compound; space group; case; method; remark; result; measured
tantalum trialuminide; #139; (211) facet, outer planes as cut: Al/Ta/Al/Al at depths of 0.0/0.4/0.8/1.3 Å, axes: 3.8 × 3.8 × 8.6 Å; rev-vdW-DF2; not checked against measurements; WF 4.1 eV; Al3Ta (phase not stated): work function 3 eV (1500 K, approximate)
gas-phase reaction TaO(OiPr)3 → TaO(OiPr)2 + OiPr; -; -; a collision-limit estimate on CCSD(T)//PBE0-D3(BJ); not checked against measurements; "upper bound on log10(k∞/s⁻¹) at 200 °C -34.0; upper bound on log10(k∞/s⁻¹) at 300 °C -24.3; upper bound on log10(k∞/s⁻¹) at 400 °C -17.5"; -
cobalt monosilicide; #198; self-supporting film (orientation (100), thickness 1.1 nm), 20 at. layers, each face Co/Si-term. and cut 0.87 Å above next Co/Si layer, ordered O(ads) on top face, 5.2 at./nm², T = 300 K, I ∥ lower-conductance in-plane <100>; RPBE on rescaled r2SCAN geometries; "not checked against measurements; another spin state competes"; "ballistic-limit G/W (chemical potential shift Δμ = -0.2 eV) 3.34 G₀/nm; ballistic-limit G/W (chemical potential shift Δμ = -0.1 eV) 2.88 G₀/nm; ballistic-limit G/W (chemical potential shift Δμ = +0.1 eV) 3.51 G₀/nm; ballistic-limit G/W (chemical potential shift Δμ = +0.2 eV) 3.10 G₀/nm"; -
ordered In₀.₁₂₅Al₀.₈₇₅N; #8; Tiᵢ, ordered compound, μi set to the pure elements; r2SCAN with HSE06 band edges; "a lower state may be missing; an unsure finite-size correction; not checked against measurements"; "ΔHf (EF = E_VBM + Eg/2) 3.51 eV; energetically most favorable charge state, Fermi level halfway between VBM and CBM 3 e"; -